r2SCAN gives an O vacancy with added 2 H near the interface of amorphous HfO2 on amorphous SiO2 (2.0 Å into the amorphous HfO2 from interface 1) (remark: one site in one model; the passivant doesn't stay bonded at the defect; the defect moves or rebonds away from this site; an unsure charge correction; the same calculation in HSE06 missed its lab check) a Fermi level above the amorphous HfO₂ VBM at which charge states +4 and +2 have equal formation energy of 1.78 eV.